tantalum niobium oxide TaNbO5 (Cm), -0.75% (001) biaxial strain / PET-MAD-S 1.6 (machine-learned potential) / energy relative to the unstrained cell 1.081 meV/atom / mean in-plane stress, positive in tension -1.317 GPa
SiGe (P-6m2), +2% uniaxial strain along [11-20] / rSCAN / computed smallest direct gap 0.552 eV
strontium ruthenium tin oxide Sr2RuSnO6 (C2/m), +0.5% axial strain in the [100] direction / PBE / computed band gap 0.00 eV
scandium indium nitride ScInN2 (P-3m1), +2.4% axial strain in the [0001] direction / HSE06 / computed smallest direct gap 1.889 eV